Task: estimate the harmonic transition-state theory on r²SCAN+rVV10//rev-vdW-DF2 result for the reaction CH3OH* → CH2OH* + H* on Rh(111) precovered with 1.9 (MeCp) per nm² (1.57 nm² cell) (remark: the same calculation in rev-vdW-DF2 missed its lab check on clean surfaces' barriers; the slab's lower magnetic state isn't used).
Answer: log10 of the rate constant of the forward reaction in s⁻¹ at 200 °C 7.0, log10 of the rate constant of the forward reaction in s⁻¹ at 300 °C 7.8, log10 of the rate constant of the forward reaction in s⁻¹ at 400 °C 8.3 and log10 of the reverse rate coefficient in s⁻¹ per surface site at 300 °C, for unit coverages of the reacting species 6.5

Task: estimate the harmonic transition-state theory on r²SCAN+rVV10//rev-vdW-DF2 result for the reaction CoCp(CO)2* + H* → Co(CO)2* + CpH* on Si-terminated CoSi2(111) precovered with 8.1 H per nm² (1.49 nm² cell) (remark: the same calculation in rev-vdW-DF2 missed its lab check on clean surfaces' barriers; the layer has a lower arrangement that the search missed; the saddle has no imaginary mode on a rigid slab; a lower path, on which other bonds change too, may exist; the barrier may be too low, as DFT didn't follow the whole path; a lower path may have been missed; DFT didn't follow the whole path; may be too fast, as any rise to the separated fragments isn't counted).
Answer: log10 of the forward reaction rate per site in s⁻¹ at unit coverages and 200 °C -15.5, log10 of the forward reaction rate per site in s⁻¹ at unit coverages and 300 °C -10.6 and log10 of the forward reaction rate per site in s⁻¹ at unit coverages and 400 °C -7.2

Task: estimate the harmonic transition-state theory on RPBE//rev-vdW-DF2 result for the reaction Ru(C6H6)(chd)* → Ru(chd)* + C6H6* on Al-terminated RuAl(100) precovered with 1.2 chd per nm² (1.61 nm² cell, chd: 1,3-cyclohexadiene) (remark: DFT didn't follow the whole path; may be too fast, as any rise to the separated fragments isn't counted; the reactant is unbound in this method, so this means little).
Answer: log10 of the rate constant of the forward reaction in s⁻¹ at 200 °C -11.3, log10 of the rate constant of the forward reaction in s⁻¹ at 300 °C -7.3 and log10 of the rate constant of the forward reaction in s⁻¹ at 400 °C -4.5

Q: What does harmonic transition-state theory on optB88-vdW//rev-vdW-DF2 give for the reaction Pt(CH3)2(CO)2* + O* → Pt(CH3)2(CO)* + CO2* on Pt(111) (remark: the same calculation in rev-vdW-DF2 missed its lab check on barriers)?
A: The log10 of the forward reaction rate per site in s⁻¹ at unit coverages and 200 °C is 1.9, the log10 of the forward reaction rate per site in s⁻¹ at unit coverages and 300 °C is 3.8, the log10 of the forward reaction rate per site in s⁻¹ at unit coverages and 400 °C is 5.2 and the log10 of the reverse rate coefficient in s⁻¹ per surface site at 300 °C, for unit coverages of the reacting species is -2.5.

Q: What does harmonic transition-state theory on rev-vdW-DF2 give for the reaction Ti(CH3)Cl* → TiCl* + CH3* on Si/Ti-terminated C54-TiSi2(131) (axes a < b < c) (remark: this method missed its lab check on barriers; the surface itself rearranges)?
A: The log10 of the rate constant of the forward reaction in s⁻¹ at 200 °C is -0.2, the log10 of the rate constant of the forward reaction in s⁻¹ at 300 °C is 2.2, the log10 of the rate constant of the forward reaction in s⁻¹ at 400 °C is 3.8 and the log10 of the reverse rate coefficient in s⁻¹ per surface site at 300 °C, for unit coverages of the reacting species is 9.8.

Q: What does harmonic transition-state theory on optB88-vdW//rev-vdW-DF2 give for the reaction Ta((CH3)3CN)(HN(CH3)2)(N(CH3)2)(NH)* → Ta((CH3)3CN)(N(CH3)2)(NH)* + HN(CH3)2* on N-terminated ε-TaN(10-11) (remark: the same calculation in rev-vdW-DF2 missed its lab check on barriers; only an estimate, as no saddle converged)?
A: The log10 of the rate constant of the forward reaction in s⁻¹ at 200 °C is 7.4, the log10 of the rate constant of the forward reaction in s⁻¹ at 300 °C is 8.6, the log10 of the rate constant of the forward reaction in s⁻¹ at 400 °C is 9.4 and the log10 of the reverse rate coefficient in s⁻¹ per surface site at 300 °C, for unit coverages of the reacting species is -3.3.

Q: What does harmonic transition-state theory on r²SCAN+rVV10//rev-vdW-DF2 give for the cleavage of HCHO* into CH₂* and O* on the (111) face of iridium predosed with 2.5 Me-amd per square nanometre (1.61 nm² cell, Me-amd: N,N'-dimethylacetamidinate) (remark: the same calculation in rev-vdW-DF2 missed its lab check on clean surfaces' barriers)?
A: The log10 of the rate constant of the forward reaction in s⁻¹ at 200 °C is 1.4, the log10 of the rate constant of the forward reaction in s⁻¹ at 300 °C is 3.4, the log10 of the rate constant of the forward reaction in s⁻¹ at 400 °C is 4.8 and the log10 of the reverse rate coefficient in s⁻¹ per surface site at 300 °C, for unit coverages of the reacting species is 2.3.

Q: What does harmonic transition-state theory on RPBE//rev-vdW-DF2 give for the reaction Mo(PhEt)2* → Mo(PhEt)* + PhEt* on Mo(321) (PhEt: ethylbenzene) (remark: an adsorbate's ring lies on the surface, and has nearly left its metal; the barrier may be too low, as DFT didn't follow the whole path)?
A: The log10 of the rate constant of the forward reaction in s⁻¹ at 200 °C is 9.9, the log10 of the rate constant of the forward reaction in s⁻¹ at 300 °C is 10.5, the log10 of the rate constant of the forward reaction in s⁻¹ at 400 °C is 10.9 and the log10 of the reverse rate coefficient in s⁻¹ per surface site at 300 °C, for unit coverages of the reacting species is 10.0.